Within LAK on r2SCAN geometries, a Ga atom (bonded to 6 O; 3.62 Å from the defect) at an O vacancy (charge +2; the missing O was bonded to 3 Ga; nearest metals Ga at 1.9 Å, Ga at 1.9 Å, Ga at 2.0 Å, Ga at 3.5 Å and Ga at 3.6 Å) in a-In-Ga-O (cation ratio In:Ga = 1:5) (remark: such values missed their lab check; a learned potential made the glass) is found to have a quadrupole coupling C_Q of ⁷¹Ga of -21.4 MHz.
Within r²SCAN, a Ga atom (bonded to 4 O at 1.82 to 1.90 Å) in amorphous Ga-Zn oxide (Ga:Zn = 5:1) (defect-free, quenched sample 6) (remark: such values missed their lab check; a learned potential made the glass) is found to have a quadrupole coupling C_Q of ⁷¹Ga of -13.5 MHz and a field-gradient asymmetry η of 0.65.